Crystal; Functional; Remark; Result
amorphous aluminum yttrium hafnium silicon oxide (Y/(Al+Y+Hf+Si) = 0.23, Hf/(Al+Y+Hf+Si) = 0.19, Si/(Al+Y+Hf+Si) = 0.14); DFT-r2SCAN; a learned potential made the glass; static dielectric constant 11.0
amorphous silicon calcium potassium oxide (Ca/(Si+Ca+K) = 0.25, K/(Si+Ca+K) = 0.07); r2SCAN+rVV10; a learned potential made the glass; "density 2.496 g/cm³; Young's modulus 62.8 GPa; mean coordination of the cations 4.63; mean bond length 1.977 Å; formation energy -3.05 eV/atom"
amorphous tantalum strontium niobium oxide (Sr/(Ta+Sr+Nb) = 0.21, Nb/(Ta+Sr+Nb) = 0.17); r2SCAN with HSE06's shift; a learned potential made the glass; "computed Tauc gap 4.57 eV; refractive index at 633 nm 2.033"
amorphous Sn-Ge-O (cation ratio Sn:Ge = 80:20); r2SCAN+rVV10; a learned potential made the glass; "density 6.227 g/cm³; Young's modulus 114 GPa; mean coordination of the cations 5.63; mean bond length 2.029 Å; formation energy -1.71 eV/atom"
amorphous silicon aluminum scandium oxide (Al/(Si+Al+Sc) = 0.17, Sc/(Si+Al+Sc) = 0.11); a learned potential; -; "density 2.399 g/cm³; number density 69.44 atoms/nm³; mean coordination of the cations 4.174"
amorphous boron aluminum magnesium silicon oxide (Al/(B+Al+Mg+Si) = 0.14, Mg/(B+Al+Mg+Si) = 0.13, Si/(B+Al+Mg+Si) = 0.09); r2SCAN+rVV10; a learned potential made the glass; "density 2.252 g/cm³; Young's modulus 53.9 GPa; mean coordination of the cations 3.57; mean bond length 1.589 Å; formation energy -2.72 eV/atom"
amorphous Ti63La37 oxide; DFT-r2SCAN; a learned potential made the glass; static dielectric constant 28.0
amorphous ITO (Sn:In = 67:33); r2SCAN+rVV10; a learned potential made the glass; "density 6.655 g/cm³; Young's modulus 115 GPa; mean coordination of the cations 5.83; mean bond length 2.098 Å; formation energy -1.76 eV/atom"
amorphous AlLaON (30.9 at.% Al, 11.4 at.% La, 46.2 at.% O and 11.5 at.% N); DFT-r2SCAN; a learned potential made the glass; static dielectric constant 13.5
amorphous aluminum phosphorus oxide (Al₀.₇₇P₀.₂₃O₁.₇₃); r2SCAN+rVV10; a learned potential made the glass; "density 2.951 g/cm³; Young's modulus 115 GPa; mean coordination of the cations 4.41; mean bond length 1.747 Å; formation energy -3.01 eV/atom"
amorphous zinc hafnium silicon oxide (Hf/(Zn+Hf+Si) = 0.14, Si/(Zn+Hf+Si) = 0.14); r2SCAN with HSE06's shift; a learned potential made the glass; refractive index at 633 nm 1.920
amorphous Ge26Si10S64; a learned potential; -; "density 2.432 g/cm³; number density 34.69 atoms/nm³; mean coordination 2.699"
amorphous silicon aluminum phosphorus oxide (Al/(Si+Al+P) = 0.25, P/(Si+Al+P) = 0.25); r2SCAN+rVV10; a learned potential made the glass; "density 2.406 g/cm³; Young's modulus 67.3 GPa; mean coordination of the cations 4.05; mean bond length 1.634 Å; formation energy -2.84 eV/atom"
amorphous Sn38In29Si27Ga6 oxide; DFT-r2SCAN; a learned potential made the glass; static dielectric constant 10.7
amorphous Si71Al29 oxide; DFT-r2SCAN; a learned potential made the glass; formation energy -2.949 eV/atom
amorphous C:H (50 at.% H, ρ = 2.050 g/cm³); r2SCAN+rVV10; a learned potential made the glass; "Young's modulus 196 GPa; mean coordination 3.71; mean bond length 1.496 Å; formation energy 0.131 eV/atom; pressure 20 GPa"